{"compound": "Nb4Al2CN", "space_group": "P-3m1", "method": "r2SCAN", "permittivity at 633 nm (ε1)": 3.5, "permittivity at 633 nm (ε2)": 21}
{"compound": "ZrNiIrZn", "space_group": "I-4m2", "method": "r2SCAN", "permittivity at 633 nm (ε1)": -0.38, "permittivity at 633 nm (ε2)": 22}
{"compound": "Ti2MnIr", "space_group": "P4/mmm, No. 123", "method": "r2SCAN", "permittivity at 633 nm (ε1)": 16, "permittivity at 633 nm (ε2)": 35}
{"compound": "Dy5Ge3B", "space_group": "P63/mcm", "method": "r2SCAN", "permittivity at 633 nm (ε1)": 3.6, "permittivity at 633 nm (ε2)": 15}
{"compound": "Nb2CoPt", "space_group": "P4/mmm, No. 123", "method": "r2SCAN", "permittivity at 633 nm (ε1)": -4.1, "permittivity at 633 nm (ε2)": 25}
{"compound": "La2YCo2B2N3", "space_group": "I4/mmm, No. 139", "method": "r2SCAN", "permittivity at 633 nm (ε1)": 7.4, "permittivity at 633 nm (ε2)": 12}
{"compound": "Nb2Ru5SiB2", "space_group": "P4/mbm", "method": "r2SCAN", "permittivity at 633 nm (ε1)": 20, "permittivity at 633 nm (ε2)": 27}
{"compound": "AgSbTeSe", "space_group": "Cm, No. 8", "method": "r²SCAN+rVV10", "permittivity at 633 nm (ε1)": -7.1, "permittivity at 633 nm (ε2)": 16}
{"compound": "Ba2PdAu4Ge3", "space_group": "P-4m2", "method": "r2SCAN", "permittivity at 633 nm (ε1)": 4.6, "permittivity at 633 nm (ε2)": 18}
{"compound": "LaYPdAu", "space_group": "Amm2, No. 38", "method": "r2SCAN", "permittivity at 633 nm (ε1)": -0.75, "permittivity at 633 nm (ε2)": 12}
{"compound": "Mg5Ga3", "space_group": "Cmmm", "method": "r2SCAN", "permittivity at 633 nm (ε1)": -26, "permittivity at 633 nm (ε2)": 27}
{"compound": "Pd3B", "space_group": "Imm2, No. 44", "method": "r2SCAN", "permittivity at 633 nm (ε1)": -8.2, "permittivity at 633 nm (ε2)": 18}
{"compound": "Sr2Pt4Al3Si", "space_group": "P-4m2, No. 115", "method": "r2SCAN", "permittivity at 633 nm (ε1)": -8.6, "permittivity at 633 nm (ε2)": 15}
{"compound": "YPd4Sn6", "space_group": "I-42m, No. 121", "method": "r2SCAN", "permittivity at 633 nm (ε1)": 1.1, "permittivity at 633 nm (ε2)": 20}
{"compound": "EuCd2P2", "space_group": "P-3m1", "method": "r2SCAN", "permittivity at 633 nm (ε1)": 13, "permittivity at 633 nm (ε2)": 3.8}
{"compound": "Y3IrPd2Sn3", "space_group": "P-62m, No. 189", "method": "r2SCAN", "permittivity at 633 nm (ε1)": 8.7, "permittivity at 633 nm (ε2)": 17}
{"compound": "V3Cr3Mn2", "space_group": "Pmmm, No. 47", "method": "r2SCAN", "permittivity at 633 nm (ε1)": 11, "permittivity at 633 nm (ε2)": 22}
{"compound": "Ca2Mg3In", "space_group": "R-3m, No. 166", "method": "r2SCAN", "permittivity at 633 nm (ε1)": -14, "permittivity at 633 nm (ε2)": 10}
{"compound": "NbRu5Si4", "space_group": "P4/mmm, No. 123", "method": "r2SCAN", "permittivity at 633 nm (ε1)": 9.5, "permittivity at 633 nm (ε2)": 13}
{"compound": "TiNb3C4", "space_group": "Cmmm, No. 65", "method": "r2SCAN", "permittivity at 633 nm (ε1)": 1.7, "permittivity at 633 nm (ε2)": 10}
{"compound": "Hf2Co2Al", "space_group": "Immm", "method": "r2SCAN", "permittivity at 633 nm (ε1)": -0.13, "permittivity at 633 nm (ε2)": 25}
{"compound": "HfPdAu", "space_group": "C2/m, No. 12", "method": "r2SCAN", "permittivity at 633 nm (ε1)": 11, "permittivity at 633 nm (ε2)": 8.4}
{"compound": "ordered AuIn0.5Al1.5", "space_group": "P-4m2, No. 115", "method": "r2SCAN", "permittivity at 633 nm (ε1)": -3.2, "permittivity at 633 nm (ε2)": 5.4}
{"compound": "La2Cu3Zn4Al", "space_group": "P-4m2", "method": "r2SCAN", "permittivity at 633 nm (ε1)": -6.1, "permittivity at 633 nm (ε2)": 12}
{"compound": "SrRh2Si2", "space_group": "I4/mmm, No. 139", "method": "r2SCAN", "permittivity at 633 nm (ε1)": 0.57, "permittivity at 633 nm (ε2)": 13}
{"compound": "TaFeRu2", "space_group": "Fm-3m, No. 225", "method": "r2SCAN", "permittivity at 633 nm (ε1)": 4.4, "permittivity at 633 nm (ε2)": 26}
{"compound": "Ru2PdGa3", "space_group": "Cmmm", "method": "r2SCAN", "permittivity at 633 nm (ε1)": 5.6, "permittivity at 633 nm (ε2)": 20}
{"compound": "LuPtAs", "space_group": "P6_3/mmc, No. 194", "method": "r2SCAN", "permittivity at 633 nm (ε1)": 1.7, "permittivity at 633 nm (ε2)": 16}
{"compound": "Sc6Ni5Zn", "space_group": "Cmmm, No. 65", "method": "r2SCAN", "permittivity at 633 nm (ε1)": 0.27, "permittivity at 633 nm (ε2)": 6.8}
{"compound": "SrGa3Al", "space_group": "I4mm, No. 107", "method": "r2SCAN", "permittivity at 633 nm (ε1)": 1.6, "permittivity at 633 nm (ε2)": 27}
{"compound": "Y3Ni3Zn8", "space_group": "Immm, No. 71", "method": "r2SCAN", "permittivity at 633 nm (ε1)": -11, "permittivity at 633 nm (ε2)": 18}
{"compound": "La2Rh3InAs4", "space_group": "P-4m2, No. 115", "method": "r2SCAN", "permittivity at 633 nm (ε1)": 3.3, "permittivity at 633 nm (ε2)": 16}